{"formula": "film of rhombohedral Bi (011̄2) on tetragonal PdS (001)", "xc": "r2SCAN+rVV10", "minimum distance across the interface d_min [angstrom]": 2.59, "dipole potential step across the interface [eV]": -1.38}
{"formula": "Cmcm NiB(111) on Fm-3m LiF(100)", "xc": "r2SCAN+rVV10", "minimum distance across the interface d_min [angstrom]": 2.71, "dipole potential step across the interface [eV]": 0.688}
{"formula": "film of cubic BN (111)A on tetragonal Ba₂TiSi₂O₈ (100), fit 2", "xc": "r2SCAN+rVV10", "minimum distance across the interface d_min [angstrom]": 1.42}
{"formula": "film of rutile-type RuO₂ (110) on tetragonal CdZnTe₂ (001) [zincblende (100)]", "xc": "r2SCAN+rVV10", "minimum distance across the interface d_min [angstrom]": 1.90, "dipole potential step across the interface [eV]": 1.47}
{"formula": "film of orthorhombic FeAl₃Si₂ (001) on L-Mg₂NF (001)", "xc": "r2SCAN+rVV10", "minimum distance across the interface d_min [angstrom]": 1.93, "dipole potential step across the interface [eV]": 2.95}
{"formula": "film of cubic CoSi (100) on tetragonal Y₂Ge₂O₇ (001)", "xc": "r2SCAN+rVV10", "minimum distance across the interface d_min [angstrom]": 1.75}
{"formula": "film of TiSi₂ (010) (Cmcm) on cubic RbF (100)", "xc": "r2SCAN+rVV10", "minimum distance across the interface d_min [angstrom]": 1.75, "dipole potential step across the interface [eV]": 2.57}
{"formula": "film of orthorhombic Ta₅B₆ (010) on fcc Cu (111), fit 2", "xc": "r2SCAN+rVV10", "minimum distance across the interface d_min [angstrom]": 2.02}
{"formula": "film of tetragonal Nb₃Si₂ (110) on rhombohedral GeTe (112̄0)", "xc": "r2SCAN+rVV10", "minimum distance across the interface d_min [angstrom]": 2.46, "dipole potential step across the interface [eV]": -0.0182}
{"formula": "film of trigonal SiTe₂ (0001) on monoclinic In₂Ge₂O₇ (010)", "xc": "r2SCAN+rVV10", "minimum distance across the interface d_min [angstrom]": 2.88, "dipole potential step across the interface [eV]": -0.791}
{"formula": "film of hexagonal TaB₂ (101̄1) on orthorhombic RuGa₂ (111), fit 2", "xc": "r2SCAN+rVV10", "minimum distance across the interface d_min [angstrom]": 2.02, "dipole potential step across the interface [eV]": -0.0693}
{"formula": "film of bct In (110) on cubic CaO (100)", "xc": "r2SCAN+rVV10", "minimum distance across the interface d_min [angstrom]": 2.64, "dipole potential step across the interface [eV]": 2.18}
{"formula": "film of α-Al (100) on cubic CsCl (110)", "xc": "r2SCAN+rVV10", "minimum distance across the interface d_min [angstrom]": 2.52, "dipole potential step across the interface [eV]": 1.85}
{"formula": "film of hexagonal Mg (101̄0) on orthorhombic Pd₇Se₄ (110)", "xc": "r2SCAN+rVV10", "minimum distance across the interface d_min [angstrom]": 2.46}
{"formula": "film of α-W (100) on orthorhombic InBr (010)", "xc": "r2SCAN+rVV10", "minimum distance across the interface d_min [angstrom]": 2.73, "dipole potential step across the interface [eV]": 1.43}
{"formula": "Pnma NiGe(001) on F-43m CdTe(100)", "xc": "r2SCAN+rVV10", "minimum distance across the interface d_min [angstrom]": 2.46, "dipole potential step across the interface [eV]": -1.02}
{"formula": "film of rutile-type RuO₂ (110) on orthorhombic Ag₃AsS₄ (010)", "xc": "r2SCAN+rVV10", "minimum distance across the interface d_min [angstrom]": 2.24, "dipole potential step across the interface [eV]": 0.286}
{"formula": "P63/mmc Pt2B(0001) on F-43m ZnSe(111)A", "xc": "r2SCAN+rVV10", "minimum distance across the interface d_min [angstrom]": 2.36, "dipole potential step across the interface [eV]": -0.234}
{"formula": "Pm-3m YPd3(100) on I-4 Cu2ZnGeTe4(001)", "xc": "r2SCAN+rVV10", "minimum distance across the interface d_min [angstrom]": 2.34, "dipole potential step across the interface [eV]": -0.352}
{"formula": "film of hexagonal WC (101̄0) on orthorhombic LiC (101)", "xc": "r2SCAN+rVV10", "minimum distance across the interface d_min [angstrom]": 2.46, "dipole potential step across the interface [eV]": 0.539}
{"formula": "film of hexagonal NbN (101̄0) on monoclinic TiS₃ (001)", "xc": "r2SCAN+rVV10", "minimum distance across the interface d_min [angstrom]": 3.18, "dipole potential step across the interface [eV]": 0.249}
{"formula": "film of tetragonal CuAl₂ (101) on monoclinic HfSe₃ (101)", "xc": "r2SCAN+rVV10", "minimum distance across the interface d_min [angstrom]": 2.34, "dipole potential step across the interface [eV]": -0.808}
{"formula": "film of cubic CdS (110) on cubic Y₃Al₅O₁₂ (110)", "xc": "r2SCAN+rVV10", "minimum distance across the interface d_min [angstrom]": 2.10}
{"formula": "film of cubic HfB₁₂ (111) on hexagonal BeO (101̄0)", "xc": "r2SCAN+rVV10", "minimum distance across the interface d_min [angstrom]": 1.60, "dipole potential step across the interface [eV]": 2.58}
{"formula": "film of cubic YP (100) on rhombohedral KLaTe₂ (011̄2)", "xc": "r2SCAN+rVV10", "minimum distance across the interface d_min [angstrom]": 3.12, "dipole potential step across the interface [eV]": -0.178}
{"formula": "film of trigonal PtSe₂ (0001) on wurtzite-stannite Cu₂MgSiS₄ (010)", "xc": "r2SCAN+rVV10", "minimum distance across the interface d_min [angstrom]": 2.48, "dipole potential step across the interface [eV]": -0.202}
{"formula": "film of cubic NbN (100) on tetragonal Rb₂HgO₂ (001)", "xc": "r2SCAN+rVV10", "minimum distance across the interface d_min [angstrom]": 3.13, "dipole potential step across the interface [eV]": 0.948}
{"formula": "film of hexagonal Nb₃Te₄ (101̄0) on rhombohedral LaAlO₃ (112̄0), fit 2", "xc": "r2SCAN+rVV10", "minimum distance across the interface d_min [angstrom]": 1.92, "dipole potential step across the interface [eV]": 0.471}
{"formula": "film of cubic Laves phase LuIr₂ (110) on orthorhombic YAlO₃ (001)", "xc": "r2SCAN+rVV10", "minimum distance across the interface d_min [angstrom]": 2.11, "dipole potential step across the interface [eV]": -0.382}
{"formula": "film of hexagonal Zr (0001) on α-Zn₂SiO₄ (213̄1)", "xc": "r2SCAN+rVV10", "minimum distance across the interface d_min [angstrom]": 2.08, "dipole potential step across the interface [eV]": 0.407}
{"formula": "film of tetragonal TiAlN₂ (001) [rock salt (100)] on hexagonal MoSe₂ (0001)", "xc": "r2SCAN+rVV10", "minimum distance across the interface d_min [angstrom]": 2.73, "dipole potential step across the interface [eV]": -2.78}
{"formula": "film of orthorhombic YSi (001) on orthorhombic AlGaN₂ (010) [wurtzite (10-10)]", "xc": "r2SCAN+rVV10", "minimum distance across the interface d_min [angstrom]": 2.27, "dipole potential step across the interface [eV]": -1.21}